Simulation summary

* Ga<sub>2</sub>InP<sub>3</sub> (I-4m2, No. 119), temperature: 300: HSE06 hybrid DFT lattice thermal conductivity along c at 300 K by the Boltzmann equation in HSE06 38.85 W/(m K)
* tetragonal platinous sulfide (100): r2SCAN meta-GGA surface energy 1.10 J/m2
* thorium monoselenide (ThSe) (Fm-3m, No. 225): r2SCAN meta-GGA formation energy -1.72 eV/atom
* Al<sub>3</sub>MnN<sub>4</sub> (P-43m, No. 215): r2SCAN meta-GGA shear modulus 58 GPa, Young's modulus 158 GPa
* Cu<sub>5</sub>Rb<sub>3</sub>Se<sub>5</sub> (101) (C222<sub>1</sub>, No. 20): GGA-PBEsol (remark: perhaps lowered by a distortion) surface energy 0.18 J/m2
* Cu<sub>4</sub>MgP<sub>2</sub> (P4<sub>2</sub>/mnm, No. 136): r2SCAN meta-GGA density 5.98 g/cm³, energy above competing phases 10 meV/atom, cohesive energy 3.70 eV/atom, states at Fermi level 0.14 per eV per atom
* Nb<sub>3</sub>TeBr<sub>4</sub>Cl<sub>3</sub> (P3m1, No. 156): r2SCAN+rVV10 formation energy -1.28 eV/atom
* AgRb<sub>3</sub> (P-3, No. 147): r2SCAN meta-GGA volume 71.8 Å³/atom
* MoHfTe<sub>2</sub>S<sub>2</sub> (P-3m1, No. 164): rev-vdW-DF2 net magnetic moment 0.00 μB/atom
* MoTiZnO<sub>6</sub> (R3, No. 146): r2SCANh electronic permittivity 4.67, lowest optical vibration at Γ 144 cm⁻¹, highest vibration at Γ, with the longitudinal shift 863 cm⁻¹
* IrSi<sub>3</sub>As<sub>3</sub> (Cmc2<sub>1</sub>, No. 36): r2SCAN meta-GGA shear modulus 77 GPa, Young's modulus 189 GPa
* sulfur(IV) fluoride (SF<sub>4</sub>) (Fdd2, No. 43): HSE06 hybrid DFT computed band gap 6.55 eV
* SrGe3Si4 (Cm): r2SCAN meta-GGA bulk modulus 64 GPa
* Si3As4O12 (C2), (201) surface: r2SCAN+rVV10 (remark: perhaps lowered by a distortion) surface energy 0.89 J/m2
* zinc monoxide (ZnO) (P6<sub>3</sub>mc, No. 186): r2SCAN meta-GGA volume 11.8 Å³/atom
* Pd<sub>2</sub>MgCa (311) (Fm-3m, No. 225): r2SCAN meta-GGA work function 2.85 eV
* C17H50Br (P1): r2SCAN, for the best-conducting or the mean polarisation photon energy at which transitions between bands give an ε2 of 1 for the best-conducting or the mean polarisation 0.43 eV
* MgBiBS<sub>4</sub> (P4/nbm, No. 125): a learned potential, harmonic, on a structure that the potential relaxed and DFT didn't lowest optical phonon at Γ (negative if imaginary) by a learned potential 26 cm⁻¹, highest phonon at Γ without the LO shift by a learned potential 618 cm⁻¹, lowest phonon among the waves that double the cell (negative if imaginary) by a learned potential -29 cm⁻¹, most imaginary phonon (negative, or 0 if there is none) by a learned potential -29 cm⁻¹, top of the phonon spectrum by a learned potential 627 cm⁻¹
* Mg<sub>3</sub>Te<sub>2</sub>Se<sub>2</sub> (P2<sub>1</sub>/c, No. 14): HSEsol formation energy -1.05 eV/atom
* Mo3S4 (R-3): r2SCAN meta-GGA density 5.11 g/cm³, energy above competing phases 51 meV/atom, cohesive energy 4.89 eV/atom, states at Fermi level 0.58 per eV per atom; vs expt.: density = 5.2 g/cm³ (X-ray density from lattice parameters)
* AuSbTe (C2/c, No. 15), temperature: 300, bands: hse06, carriers: holes, doping: 19: phonons at Γ and the response to a field (r2SCAN+rVV10) static permittivity, as AMSET was given it 41.3, polar phonon's effective energy 13 meV
* Sr3LaTiNb3O12 (R-3m), (12-32) surface: r2SCAN meta-GGA surface energy 1.31 J/m2
* Zr<sub>2</sub>MgN<sub>3</sub> (C2/c, No. 15): r2SCAN meta-GGA volume 11.6 Å³/atom
* AlRe<sub>2</sub> (I4/mmm, No. 139): r2SCAN meta-GGA shear modulus 154 GPa, Young's modulus 390 GPa
* Mg2Cu2SnGe (P-4m2): r2SCAN meta-GGA volume 18.3 Å³/atom
* Zr<sub>2</sub>Sc (Cmcm, No. 63): r2SCAN meta-GGA London penetration depth without defects in r2SCAN, with any correction for spin-orbit coupling 76 nm, coherence length without defects in r2SCAN, with any correction for spin-orbit coupling 656 nm, product of λ and the phonons' mean square energy in r2SCAN, with any correction for spin-orbit coupling 137 meV², logarithmic mean energy of the phonons that couple in r2SCAN, with any correction for spin-orbit coupling 16.3 meV
* K4SnO4 (P-1), (011) surface: r2SCAN meta-GGA ionization energy 3.54 eV
* LiTi2N3 (C2/m), (10-1) surface: r2SCAN meta-GGA surface energy 1.14 J/m2
* In<sub>2</sub>Nb<sub>3</sub>ZrC<sub>2</sub> (P3m1, No. 156): isotropic Eliashberg theory in r2SCAN superconducting temperature by isotropic Eliashberg theory in r2SCAN, with any correction for spin-orbit coupling 0.0 K
* Pd2Ga (Pnma): r2SCAN meta-GGA density 10.71 g/cm³, energy above competing phases -35 meV/atom, cohesive energy 4.32 eV/atom, states at Fermi level 0.40 per eV per atom
* ZnAg<sub>2</sub>SiTe<sub>4</sub> (I-4, No. 82), temperature: 600, bands: hse06, carriers: electrons, doping: 19: phonons at Γ and the response to a field (r2SCAN+rVV10) static permittivity, as AMSET was given it 11.1, polar phonon's effective energy 22 meV
* RbNaIn2Te4 (P4/mcc): Meep, on r2SCAN+rVV10 with the gap of HSE06 wire-grid extinction ratio at 248 nm 50.8 dB, wire-grid transmittance at 248 nm 41 %